Calculated properties

We ran rev-vdW-DF2 on the band of the symmetric C-H stretch of CH3 bonded to Si (3 modes per cell) at the reacting site after the step O-H* + SiMe3(NMe2) → O-SiMe3* + HNMe2 on hydroxylated α-Al2O3(1-102) (4.1 terminal OH/nm², 4.1 bridging OH/nm²) (1.2 nm² surface cell) (remark: such values missed their lab check in r2SCAN+rVV10; the product may have lower forms) and found that its harmonic wavenumber (intensity-weighted mean) is 2910 cm-1.
We ran rev-vdW-DF2 on the reaction AlH(CH3)2F* → Al(CH3)2F* + H* on Al/Ru-terminated RuAl(110) (remark: this method puts whole depositions too far uphill) and found that its reaction energy (each species adsorbed separately) is -0.67 eV.
We ran r2SCAN on r2SCAN+rVV10 geometries on an O atom (in C5H7O2; bonded to C; accepting 2 H bonds from O) of reacted acetylacetone (enol) (split into C5H7O2 (on Ga) and H (on O)) on hydroxylated β-Ga2O3(010) surface with 5.8 terminal and 5.8 bridging OH groups per nm² (coverage = 0.73/nm2) (remark: other products may be lower) and found that its Bader charge of O (ground state) is -1.24 e, its Bader charge of O (with the core hole, counting its charge) is -0.74 e and its adsorbate's gain of Bader electrons with the core hole (which overstates the charge transfer) is 0.18.
We ran r2SCAN+rVV10 on the reaction Si-O + NH3 → Si-NH2 + H-O of one molecule with one Si-O bond in TiSi2O6 in non-crystalline form (for one 1.64 Å Si–O bond chosen for a low-energy transition state, attacked Si bonded to 4 O, leaving O bonded to 1 Si and 1 Ti with a bond angle of 140°) (remark: this method missed its lab check on reaction energies; a learned potential made the glass; the search is unsure in glasses with a metal) and found that its reaction energy (from the free gas and the empty glass, negative if favourable) is -0.70 eV.